First-principles data

Crystal; Space group; Case; Theory; Remark; Result
HfO2; Pca21; Al on Hf's site next to Ta on Hf's site, charge +1, spin 1/2, about C1 symmetry, nucleus: Ta with 7 O at 1.93 to 2.26 Å, part of the defect, 4.19 Å from the atom with the most spin; DD-PBE0 on HSE06 geometries; the electron may be partly the host's own; atomic spin population (Voronoi partitioning) 0.000 electrons
α-cristobalite SiO₂(101) at a hydroxyl coverage of 4.9 nm⁻² (one OH per silanol Si); -; "reaction O-SiMe(OMe)2* + H2O → O-SiMe(OH)(OMe)* + MeOH (co-reactant's ligand exchange; following O-H* + SiMe(OMe)3 → O-SiMe(OMe)2* + MeOH; the grafted Si is bonded to one O of the surface), computational cell spanning 1.63 nm^2"; transition-state theory on RPBE//r²SCAN+rVV10; "r2SCAN+rVV10 missed its lab check on barriers; a higher saddle may lie on the way"; "common logarithm of the rate coefficient in s⁻¹ for reaction from the adsorbed state at T = 300 °C -1.1; common logarithm of the rate coefficient in s⁻¹ for reaction from the adsorbed state at T = 400 °C 0.6"
reaction MoH2Cp2* + O* → MoH2(Cp)* + cyclo[CH(O)CHCHCHCH]* on Mo(111); -; -; harmonic transition-state theory on rev-vdW-DF2; "this method missed its lab check on barriers; the barrier may be far too high, as the path may not begin at the reactant's lowest pose; DFT didn't follow the whole path"; log10 of the backward rate constant in site⁻¹ s⁻¹ at 300 °C and unit coverages 2.5
the product complex of the gas-phase protolysis MoH2Cl2 + H2 → MoH3Cl + HCl; -; triplet; PBE0-D3(BJ)//ωB97X-D3(BJ); not checked against measurements; enthalpy change from the free reactants at 298 K 97.5 kJ mol⁻¹